PBEsol gives Pb2ZnS2Se in Cmc21, orthorhombic (under biaxial strain of -0.5% in the (001) plane) a harmonic mean of the directional hole effective masses of 0.891 m_0, an E_strained − E_unstrained of 0.402 meV/atom and an average in-plane stress (σ_xx + σ_yy)/2 (tensile > 0) of -0.397 GPa.
PBEsol gives Ga4AlSb5 in Cm, monoclinic (remark: doubtful: it relaxed to a cell whose proportions differ from the given one's by over 8%) a volume per atom of 28.7 Å3/atom.
r²SCAN predicts that Nb3W5 in Im-3m, cubic (under biaxial strain of -2.4% in the (001) plane) has a ρ_calc of 15.44 g/cm3, a mean nearest-neighbour (NN) spacing of 2.757 angstrom, a minimum first-shell distance around W of 2.757 angstrom, a longest W bond length in the first coordination shell of 2.757 angstrom and an out-of-plane strain normal to (001) of 2.163 %.
PBEsol gives LaSc3As4S4 in Pm, monoclinic a ΔH_f of -1.39 eV atom⁻¹.
r²SCANh gives scheelite ZrGeO4 (+2.25% [100]/[001] shear strain) a calculated E_gap of 5.56 eV.
PBEsol gives AgAu2AsS4 in Pmn21, orthorhombic (remark: doubtful) a harmonic mean of the directional hole effective masses of 0.733 m_0.
LDA predicts that Ba2IrO4 in I4/mmm has an average DOS within approximately ±0.2 eV of the Fermi level of 0.537 states/eV per atom.
WC gives Pd6PbSb in P4/mmm (remark: doubtful: it includes the strain energy of another functional's geometry) a ΔH_f of -0.30 eV atom⁻¹.
LDA gives n-decane (C10H22) (at p = 1 GPa) a calculated direct gap E_g,dir of 6.376 eV.
HSE06 predicts that Nb4Mo8IrRh3 in Cm, monoclinic ((001) biaxial strain, ε_∥ = +3%, ε_⊥ = 0) has an average DOS within approximately ±0.4 eV of the Fermi level of 0.761 states/eV per atom, an E_strained − E_unstrained of 52.44 meV/atom and an average in-plane stress (σ_xx + σ_yy)/2 (tensile > 0) of 16.53 GPa.
HSEsol predicts that MgNi5Sn in P4/mmm, tetragonal (lattice fixed to that of MgPd5Sn) has a net magnetic moment μ of 0.60 μ_B/atom.
WC predicts that TiPdSi2 in P4/mmm (+1% biaxial strain in the (001) plane) has an average DOS within approximately ±0.2 eV of the Fermi level of 0.478 states/eV per atom and an average v_F of 4.337 10⁵ m/s.
PBEsol gives NbAl6 in C2/m (-0.8% uniaxial strain along [001]) an average DOS within approximately ±0.2 eV of the Fermi level of 0.490 states/eV per atom, an E_strained − E_unstrained of 0.599 meV/atom and a uniaxial stress (tension positive) of -1.345 GPa.
PBEsol gives BaSrMg5Hg5 in Pmmm, orthorhombic (lattice fixed to that of BaSrMg5Ag5) a calculated E_gap of 0.00 eV.
LDA predicts that rock-salt InAs in Fm-3m (at 3 GPa) has a calculated E_gap of 0.00 eV. Measurements on InAs (zincblende, F-43m) at ambient pressure find a band gap of 0.36 eV (300 K, direct).
PBEsol+DMFT predicts that SrMoO3 in Imma, orthorhombic (+4.5% [100]/[001] shear strain) has a maximum long-time d-shell magnetic moment in the paramagnetic phase of 0.544 μ_B, a maximum equal-time d-shell moment of 1.775 μ_B and a quasiparticle mass enhancement factor m*/m_b of 1.550.